Computed values

Within DFT-LDA, the point defect Se_Te in Ni2Y5Te [Fmmm, orthorhombic] (1 in 4) is found to have a density of states within about 0.4 eV of the Fermi level of 1.022 states/eV per atom.